DFT results

compound	symmetry	theory	mixing enthalpy with respect to Imm2 Zn3S2Te and Imm2 Cd3S2Te [meV atom⁻¹]
ZnCd5S4Te2	P1, no. 1	HSE06	7.347